DFT results

Crystal; Space group; Case; Theory; Remark; Surface energy [J/m²]
(111) CrMgO4 surface; #63; spin-paired calculation; r2SCAN; -; 0.7
CsSb5Te8; C2/m; (001) surface; r2SCAN+rVV10; -; 0.3
(0001) Fe6NbGe6 surface; #191; -; r2SCAN; -; 1.2
(10-13) Mn3Si2Se6 surface; #163; -; r2SCAN; perhaps lowered by a distortion; 0.5
(10-11) GaSiO3 surface; #162; -; r2SCAN+rVV10; -; 1.4
(100) Ga8Ni3Y3 surface; #8; spin-paired calculation; r2SCAN; -; 1.3
(221) W2VTi surface; #225; -; r2SCAN; -; 3.0
(130) CuPtY surface; #63; -; r2SCAN; -; 1.2